{"formula": "CGe3Sn4", "sg": "P-43m, cubic", "xc": "AM05", "remark": "doubtful: it includes the strain energy of another functional's geometry", "formation energy [eV per atom]": 0.37}
{"formula": "Cu2Ga4Pd2Y3", "sg": "Cm, monoclinic", "xc": "PET-MAD-S 1.6 (machine-learned potential)", "formation energy [eV per atom]": -0.71}
{"formula": "Ca3Cu2Ga9", "sg": "Immm, orthorhombic", "xc": "SevenNet-l3i5 (machine-learned potential)", "formation energy [eV per atom]": -0.39}
{"formula": "O2Sn2Ti5V", "sg": "Amm2, orthorhombic", "xc": "PBEsol", "formation energy [eV per atom]": -1.24}
{"formula": "Hf2AgCu", "sg": "P4mm", "xc": "HSE06", "remark": "doubtful: it includes the strain energy of another functional's geometry", "formation energy [eV per atom]": -0.11}
{"formula": "Ca2CdI6", "sg": "C2/m, monoclinic", "case": "sheet, 1 layer", "xc": "LDA", "remark": "doubtful: it includes the strain energy of another functional's geometry", "formation energy [eV per atom]": -1.56}
{"formula": "Zn2SiO4-V", "sg": "Imma", "experimental value": "Zn2SiO4 (R-3): formation enthalpy -1636.7 kJ/mol (298 K)", "xc": "vdW-DF-cx", "remark": "doubtful: it includes the strain energy of another functional's geometry", "formation energy [eV per atom]": -2.08}
{"formula": "As4GePbTe8", "sg": "Cm, monoclinic", "xc": "rev-vdW-DF2", "formation energy [eV per atom]": -0.06}